First-principles data

SG4 predicts that a Be6NiZn(11-20) slab [R-3m, no. 166] (7.3 Å thin film) has a work function Φ of 4.9 eV. HISS predicts that neutral helium at an interstitial site (He_i) in Ca5Ga2Al [Fmmm, no. 69] (supercell of 32 atoms) has a density of states within about 0.4 eV of the Fermi energy of 0.480 states/eV per atom. vdW-DF2 gives the (100) surface of CaNiO3 [I4/mcm] (10.1 Å film) (remark: doubtful) a density of states within about 0.2 eV of the Fermi energy of 0.617 states/eV per atom. PBEsol predicts that germanium replacing aluminum (Ge_Al) in Cr4AlB6 MAB phase (1 out of 4) has a substitution energy of 1.3 eV. HSE06 gives a (010) slab of calcium magnesium dioxide (thickness ~9 Å, Cu replacing the outermost Mg atoms) a magnetization M of 0.1 μB/atom. HSE06 predicts that a (100) film of HfZrCoAs (about 10 Å thick (on the ordered crystal's own axes)) has a density of states within about 0.2 eV of the Fermi energy of 0.517 states/eV per atom. TASK gives a (110) slab of MgZrNi2 (≈9-Å-thick layer) a work function Φ of 3.6 eV. MS0 predicts that a 2D form of ordered HfS1.75Se0.25 [Cm, no. 8] (2-layer slab) has a conduction band minimum below the vacuum level of 5.1 eV. HSE06 gives a MnCo3(0001) slab [R-3m, no. 166] (15.8 Å thin film) (remark: doubtful: it includes the strain energy of another functional's geometry) a surface formation energy of 1.7 J/m^2. r2SCAN predicts that the (100) surface of Hf4Se [I-42d] (16.5 Å film) has a density of states within about 0.2 eV of the Fermi energy of 0.588 states/eV per atom. PET-MAD-S 1.6 (machine-learned potential) predicts that niobium replacing tantalum (Nb_Ta) in TaW2Mo [P4/mmm, no. 123] (1 out of 8) has a substitution energy of 0.2 eV. HSE06 predicts that an yttrium sesquiselenide(10-11) slab [R-3c, no. 167] (8.8 Å thin film) has a conduction band minimum below the vacuum level of 4.2 eV. HSE06 gives W2Nb2VCr3C6 [Pm, no. 6] a ΔEf of 0.0 eV atom⁻¹. PBEsol+DMFT gives the (100) surface of SrRhGa [P4/nmm] (8.7 Å film) a largest local d moment surviving at long times in the paramagnet of 0.039 μ_B, a max. d-shell μ_inst of 1.116 μ_B and a quasiparticle mass enhancement factor m*/mb of 1.042. PBEsol predicts that cobalt replacing palladium (Co_Pd) in Pd3In [Pm-3m, no. 221] (1 out of 24) has a density of states within about 0.4 eV of the Fermi energy of 0.747 states/eV per atom, a spin polarisation near the Fermi level of -15.84 %, a total spin moment ms of the cell of 3.193 μ_B and a largest atomic spin magnetic moment of 1.981 μ_B. r2SCAN predicts that the (110) surface of CdZnS2 [Pna21] (10.3 Å film) has a conduction band minimum below the vacuum level of 4.0 eV. r²SCAN+D3(BJ) gives neutral hydrogen at an interstitial site (H_i) in Ca2PbI6 [P-31m, no. 162] (supercell of 27 atoms) a largest displacement of a host atom of 0.193 Å. optB88-vdW gives the (100) surface of Ca6AuAg [I4/mmm] (13.0 Å film) (remark: doubtful: it includes the strain energy of another functional's geometry) a surface formation energy of 0.6 J/m^2. HSE06 gives a La2Sb(110) slab [Pnma, no. 62] (8.1 Å thin film) a density of states within about 0.2 eV of the Fermi energy of 0.647 states/eV per atom. Experimentally, undoped ZrSiO4 (amorphous) has a band gap of 6.0 eV. r2SCAN predicts that germanium replacing silicon (Ge_Si) in reidite (zirconium orthosilicate) [I4_1/a, no. 88] (1 out of 8) has a calculated maximum gap around the Fermi energy of 4.719 eV and a calculated energy of the lowest unoccupied state relative to the highest occupied state of 4.719 eV. r2SCAN gives aluminum replacing niobium (Al_Nb) (5-fold site) in γ-Nb4N3 [I4/mmm, no. 139] (1 out of 20) a density of states within about 0.4 eV of the Fermi energy of 0.379 states/eV per atom. AM05 predicts that Ti2AlC MAX phase [P6_3/mmc, no. 194] has a density of states within about 0.4 eV of the Fermi energy of 0.401 states/eV per atom. r2SCAN predicts that the (0001) surface of Mg2RuIn [P63/mmc] (4.2 Å film) (remark: doubtful) has a density of states within about 0.2 eV of the Fermi energy of 0.753 states/eV per atom. PBEsol gives a BaSr2Fe2O6(101) slab [I4/mmm, no. 139] (3.8 Å thin film) (remark: not the ground state) a calculated band gap of 0.7 eV.